First-principles data

At the r2SCAN+rVV10 level, La2Y2NiBi3S (R3m) shows a shear modulus of 40 GPa and a modulus of elasticity of 101 GPa.

At the r2SCAN meta-GGA level, In2TeS (R3m) shows a mass per unit volume of 5.01 g cm⁻³, a decomposition energy (negative if stable) of 49 meV per atom and an E_coh of 3.05 eV per atom.

According to r2SCAN meta-GGA, orthorhombic Ni4GaN (Cmmm, orthorhombic) has a K_0 of 199 GPa.

At the r2SCAN+rVV10 level, trigonal K2BaO2 (P-3m1, trigonal) shows a mass per unit volume of 3.96 g cm⁻³ and an E_coh of 3.77 eV per atom.

According to r2SCAN+rVV10, triclinic NH4C4H4(CH2O2N) (P-1, triclinic) has a K_0 of 33 GPa.

According to an optimally tuned hybrid (PBE-based), tetragonal GaTaO4 (gallium tantalate) (I4_1md, tetragonal) has a tuned short-range Hartree–Fock exchange fraction of 24.3 % and a spatial spread of the Wannier orbital on which the hybrid functional is tuned of 1.03 Å².

According to r2SCAN meta-GGA, hexagonal AgNi2SbTe2 (P6_3/mmc, hexagonal) has a volume per atom of 20.3 Å3/atom.

At the r2SCAN meta-GGA level, rhombohedral SrLa2O3S (0001) (R3m, rhombohedral) shows an E_surf of 0.84 J/m^2.

According to r2SCAN meta-GGA, hexagonal KCuTe (P6_3/mmc, hexagonal) has an enthalpy of formation of -0.71 eV per atom.

According to r2SCAN+rVV10, the (4-3-11) surface of KBe6I13 (R-3) has an E_surf of 0.24 J/m^2.

According to HSE06 with spin-orbit coupling, tetragonal ordered Hg0.25Zn0.75Te (I-42m, tetragonal) has a difference between the direct and fundamental band gaps (HSE06+SOC) of 0.00 eV and a SOC-induced band gap narrowing (HSE06) of 0.31 eV.

At the r2SCAN meta-GGA level, the (2 1 0) surface plane of cubic Ta2O5 (tantala) (Fm-3m, cubic) shows an E_surf of 1.09 J/m^2.